First-principles data

Hg2Te2SeS3 (Cm) by HSE06+D3 -> largest normal-mode wavenumber at the simulation cell's Brillouin-zone center 352.1 1/cm
Rb₂CrF₅ (P4/mmm), ε_biax = +3% in the (001) plane by HSE -> largest normal-mode wavenumber at the simulation cell's Brillouin-zone center 613.5 1/cm, max. atomic spin moment ms 2.567 μ_B, strain energy per atom 4.509 meV per atom, mean in-plane stress (negative in compression) 1.167 GPa
TlInSe (P2₁/m) by GGA-PBEsol -> largest normal-mode wavenumber at the simulation cell's Brillouin-zone center 173.7 1/cm
ZnSe (P42/mnm) by vdW-DF3-opt2 -> largest normal-mode wavenumber at the simulation cell's Brillouin-zone center 228.6 1/cm
Cs2K2SSe (R3m) by r²SCAN -> largest normal-mode wavenumber at the simulation cell's Brillouin-zone center 169.6 1/cm, Cs₄SSe–K₄SSe mixing energy (R-3m endmembers as reference) 45.61 meV per atom
CaMg2ZnBi2N6 (P1) by r²SCAN -> largest normal-mode wavenumber at the simulation cell's Brillouin-zone center 666.4 1/cm, CaMg₃Bi₂N₆–CaZn₃Bi₂N₆ mixing energy (P1 endmembers as reference) 4.488 meV per atom
KNaTeBr₄Cl₂ (C2) by r²SCAN -> largest normal-mode wavenumber at the simulation cell's Brillouin-zone center 246.4 1/cm, KNaTeBr₆–KNaTeCl₆ mixing energy (P312 endmembers as reference) -0.188 meV per atom
MgCdHg2Te4 (P-42m) by HSE -> largest normal-mode wavenumber at the simulation cell's Brillouin-zone center 243.1 1/cm, MgCd₃Te₄–MgHg₃Te₄ mixing energy (P-43m endmembers as reference) 1.328 meV per atom
CdHg₂ZnSTe₃ (Amm2) by r²SCAN -> largest normal-mode wavenumber at the simulation cell's Brillouin-zone center 216.7 1/cm, Cd₃ZnSTe₃–Hg₃ZnSTe₃ mixing energy (Amm2 endmembers as reference) 10.23 meV per atom
AgSbSe2S (Cmc21) by r²SCAN -> largest normal-mode wavenumber at the simulation cell's Brillouin-zone center 366.8 1/cm
FrBaF₃ (R3c) by r²SCAN -> largest normal-mode wavenumber at the simulation cell's Brillouin-zone center 384.0 1/cm
Ba₂BiSbO₅ (P2₁) by r²SCAN+D4 -> largest normal-mode wavenumber at the simulation cell's Brillouin-zone center 653.9 1/cm
HfTiP (P4/nmm) by MACE-MPA-0 (machine-learned potential) -> largest normal-mode wavenumber at the simulation cell's Brillouin-zone center 332.1 1/cm
Ti₂CuZn (Cmmm) by PET-OMat-S (machine-learned potential) -> largest normal-mode wavenumber at the simulation cell's Brillouin-zone center 260.0 1/cm
LaCoAgSi₂ (F222) by SevenNet-0 (machine-learned potential) -> largest normal-mode wavenumber at the simulation cell's Brillouin-zone center 355.9 1/cm, LaAg₂Si₂–LaCo₂Si₂ mixing energy (I4/mmm endmembers as reference) 158.3 meV per atom
BaCaTiSnO₆ (F-43m) by vdW-DF2 -> largest normal-mode wavenumber at the simulation cell's Brillouin-zone center 732.7 1/cm
Au6TaNbS8 (P-4m2) by PET-MAD-S 1.6 (machine-learned potential) -> largest normal-mode wavenumber at the simulation cell's Brillouin-zone center 391.8 1/cm
Ba₂PbGe (C2) by PET-OMat-S (machine-learned potential) -> largest normal-mode wavenumber at the simulation cell's Brillouin-zone center 134.2 1/cm
La3MoO6 (R-3) by GGA-PBEsol (remark: not the ground state) -> largest normal-mode wavenumber at the simulation cell's Brillouin-zone center 538.3 1/cm
InSbSTe2 (C2/m) by rVV10 -> largest normal-mode wavenumber at the simulation cell's Brillouin-zone center 212.9 1/cm
Cs2K2OAt2 (I4/mmm) by DFT-LDA -> largest normal-mode wavenumber at the simulation cell's Brillouin-zone center 278.8 1/cm
RbNbF3 (Pm-3m) by GGA-PBEsol (remark: doubtful: the cells may be in different spin or electronic states, so their differences needn't come from the stated change) -> largest normal-mode wavenumber at the simulation cell's Brillouin-zone center 468.1 1/cm
KNaZn2P2 (P4mm) by GGA-PBEsol -> largest normal-mode wavenumber at the simulation cell's Brillouin-zone center 290.7 1/cm
PdPt2Cu (P4/mmm) by PET-OMat-S (machine-learned potential) -> largest normal-mode wavenumber at the simulation cell's Brillouin-zone center 233.0 1/cm, Pd₃Cu–Pt₃Cu mixing energy (Pm-3m endmembers as reference) -0.486 meV per atom
SrMg₄S₂O₃ (Cm) by r²SCAN -> largest normal-mode wavenumber at the simulation cell's Brillouin-zone center 571.8 1/cm
Mg3NiO4 (Pm-3m), +1.5% uniaxial strain along [110] by r²SCAN -> largest normal-mode wavenumber at the simulation cell's Brillouin-zone center 567.5 1/cm, max. atomic spin moment ms 1.575 μ_B, strain energy per atom 1.988 meV per atom, uniaxial stress σ (positive in tension) 4.578 GPa
Tl₂SBr₃Cl₃ (Fmm2) by GGA-PBEsol -> largest normal-mode wavenumber at the simulation cell's Brillouin-zone center 327.2 1/cm
Y2SeSTe (Imm2) by HSE -> largest normal-mode wavenumber at the simulation cell's Brillouin-zone center 260.8 1/cm, Y₂Se₂Te–Y₂S₂Te mixing energy (Immm endmembers as reference) 12.20 meV per atom
CsLi₂LaI₆ (R3) by r²SCAN -> largest normal-mode wavenumber at the simulation cell's Brillouin-zone center 197.5 1/cm
Mg₂Au₄Se₃S₅ (P1) by r²SCAN -> largest normal-mode wavenumber at the simulation cell's Brillouin-zone center 358.3 1/cm, MgAu₂Se₄–MgAu₂S₄ mixing energy (I41/a endmembers as reference) 2.576 meV per atom
SnTe (R3m) by PET-MAD-S 1.6 (machine-learned potential) -> largest normal-mode wavenumber at the simulation cell's Brillouin-zone center 58.63 1/cm
Ca₂In₄S₇O (R3m) by SevenNet-0+D3(BJ) (machine-learned potential) -> largest normal-mode wavenumber at the simulation cell's Brillouin-zone center 383.2 1/cm, CaIn₂O₄–CaIn₂S₄ mixing energy (Fd-3m endmembers as reference) 49.16 meV per atom